Simulation summary

HSE06-D3(BJ) on r2SCAN+rVV10 geometries run on antiparallel bilayer of ZrS2 on H-MoTe2 in AbA CbA stacking, stacking listed bottom to top, anions in uppercase, layers strained to a common in-plane lattice constant (remark: not checked against measurements; sensitive to the layer spacing, which this method didn't relax) finished: E − E(AbA BaC) = -27.35 meV per unit cell
r2SCAN+rVV10 run on antiparallel bilayer of PtS2 on H-MoTe2 with its upper layer shifted 7/12 of the cell's long diagonal from AbA AcB stacking, sites lettered from the bottom, anions in capitals, strained to a common lattice, AbA BaC is at 1/3 (remark: not checked against measurements) finished: E − E(AbA BaC) = 21.67 meV per unit cell, interlayer spacing d (between the facing atomic planes) = 3.329 Å, electrostatic potential offset between vacuum plateaus (top minus bottom) = -276.4 mV
r2SCAN+rVV10 run on an antiparallel bilayer of SnS2 on H-MoTe2 in AbA CbA stacking, sites lettered from the bottom, anions in capitals, strained to a common lattice (remark: not checked against measurements) finished: E − E(AbA BaC) = 10.42 meV per unit cell, interlayer spacing d (between the facing atomic planes) = 3.311 Å, electrostatic potential offset between vacuum plateaus (top minus bottom) = -102.9 mV, interlayer shear mode frequency in the rigid-layer approximation = 15.8 cm^-1, rigid-layer breathing mode frequency = 27.1 cm^-1, transferred electron density Δn (bottom layer → top layer) = 4.28 ×10¹² cm⁻²